First-principles data

With rev-vdW-DF2, we obtain for the reaction Mo(C6H6)2* → Mo(cyclo[CCHCHCHCHCH])(C6H6)* + H* on Mo(321) precovered with 10.8 H per nm² (slab cell with a surface area of 1.67 nm²) (remark: this method missed its lab check on clean surfaces' barriers) a transition-state energy relative to the gas-phase reactant of -2.78 eV.
With rev-vdW-DF2, we obtain for CH$_3$CH(CH$_3$)OH* → CH$_3$C(CH$_3$)OH* + H* on Ru(0001) precovered with 1.3 hfac nm⁻² (1.59 nm² cell, hfac: hexafluoroacetylacetonate) (remark: this method missed its lab check on clean surfaces' barriers; any barrier to entering the layer is left out) a transition-state energy relative to the gas-phase reactant of -0.48 eV.